formula  symmetry  system  method  maximum first-shell O–neighbour separation r_max [Å]  mean transverse normal strain [%]
SiO2  C2  -3% uniaxial strain along [010]  DFT (PBEsol)  1.639  0.911